crystal, case, functional, remark, result
OH-terminated amorphous SiO2 (4.1 OH nm⁻²), "etch step (*O)3SiF + HCl(g) + NH3(g) → (*O)2SiClF + *OH + NH3(g) (HCl breaking the Si-O back bond, with NH3 as the proton's relay), at the Si that starts bonded to F at 1.58, O at 1.60, O at 1.61 and O at 1.63 Å, whose 1.63 Å bond breaks, 1.45 nm² cell", r²SCAN+rVV10, "not checked against measurements; a proton is already shared or passed in the adsorbed state; one patch of a glass that a learned potential made; one site of one small amorphous model; the reference surface relaxed to a lower form; the surface is metastable, as it has a lower form", co-adsorption energy of the two reactant molecules (negative if bound) -1.74 eV
hydrogen-terminated germanium (110) with one Ge-H bond per top-layer atom, "etch step (*Ge)(*GeH)Ge(OH)2 + H2O(g) + NH3(g) → (*Ge)Ge(OH)3 + *GeH2 + NH3(g) (H2O breaking the Ge-Ge chain bond, with NH3 as the proton's relay; once the site has reacted with 1 H2O), 1.36 nm² cell", rev-vdW-DF2//r²SCAN+rVV10, not checked against measurements, co-adsorption energy of the two reactant molecules (negative if bound) -0.96 eV; E_rxn (non-interacting products minus non-interacting reactants) 0.53 eV; reaction energy from separated reactants to adsorbed products 0.34 eV; E_des of the gaseous product 0.19 eV